Computed values

Ca$_2$AuAs [R$\bar{3}$m]
functional: r²SCAN+rVV10
density: 5.43 g/cm³
energy above competing phases: 122 meV/atom
cohesive energy: 3.84 eV/atom
states at Fermi level: 0.02 per eV per atom

CaPd$_2$As$_2$ [I4/mmm]
functional: r²SCAN
density: 7.07 g/cm³
energy above competing phases: 10 meV/atom
cohesive energy: 4.00 eV/atom
states at Fermi level: 0.35 per eV per atom

NiCo$_2$Se$_2$ [I4/mmm]
functional: r²SCAN
density: 5.49 g/cm³
cohesive energy: 3.70 eV/atom
states at Fermi level: 0.785 per eV per atom

Hf$_4$Ni$_7$Sn$_6$ [Im$\bar{3}$m]
functional: PBE
density: 10.45 g/cm³
energy above competing phases: 206 meV/atom
cohesive energy: 4.89 eV/atom
states at Fermi level: 1.06 per eV per atom

LiMnCl$_4$ [Fdd2]
functional: r²SCAN+U
density: 2.60 g/cm³

beta1-F<sub>6</sub>K<sub>2</sub>U
functional: r²SCAN
density: 5.19 g/cm³
energy above competing phases: 7 meV/atom
cohesive energy: 5.05 eV/atom
measured: density = 5.123 g/cm³ (β1, single crystal, calculated from X-ray cell, X-ray diffraction)

K2ZnFeO4 [I-4]
functional: r²SCAN
density: 3.71 g/cm³
energy above competing phases: 26 meV/atom
cohesive energy: 4.04 eV/atom

EuB$_2$O$_3$F$_2$ [Pmn2$_1$]
functional: r²SCAN
density: 4.89 g/cm³
energy above competing phases: 109 meV/atom
cohesive energy: 6.17 eV/atom

LiBS$_3$ [Aea2]
functional: r²SCAN
density: 1.89 g/cm³
energy above competing phases: 70 meV/atom
cohesive energy: 4.01 eV/atom

Ca(OH)$_2$·H$_2$O [Pmc2$_1$]
functional: r²SCAN+D3
density: 2.35 g/cm³
energy above competing phases: 8 meV/atom

RbNiBi$_3$ [P6$_3$/mmc]
functional: r²SCAN+rVV10
density: 8.46 g/cm³
energy above competing phases: 93 meV/atom
cohesive energy: 2.81 eV/atom
states at Fermi level: 0.49 per eV per atom

Cu$_2$MnGeTe$_4$ [I$\bar{4}$2m]
functional: r²SCAN
density: 5.70 g/cm³
energy above competing phases: 17 meV/atom
cohesive energy: 3.22 eV/atom

EuFe$_2$Ge$_2$ [I4/mmm]
functional: r²SCAN
density: 7.66 g/cm³
cohesive energy: 4.19 eV/atom
states at Fermi level: 0.853 per eV per atom

Cu$_4$TiS$_4$ [I$\bar{4}$2m], NSP calculation
functional: r²SCAN
density: 4.62 g/cm³
cohesive energy: 4.29 eV/atom

beta-CsPbBr$_3$
functional: r²SCAN+rVV10
density: 4.87 g/cm³
energy above competing phases: 19 meV/atom
cohesive energy: 3.14 eV/atom
measured: CsPbBr3 (orthorhombic, Pnma): density = 4.87 g/cm³ (300 K)

Na$_3$FeO$_4$ [P2/c]
functional: r²SCAN
density: 3.60 g/cm³
energy above competing phases: 13 meV/atom
cohesive energy: 4.01 eV/atom